DFT results

MS0 run on tetragonal VTaSi(100) slab [P4/nmm], d_slab = 5.3 Å finished: density of states within about 0.2 eV of the Fermi level = 0.757 states/eV per atom
HSE run on rhombohedral InAg4(10-11) slab [R-3m], d_slab = 5.1 Å finished: density of states within about 0.2 eV of the Fermi level = 0.262 states/eV per atom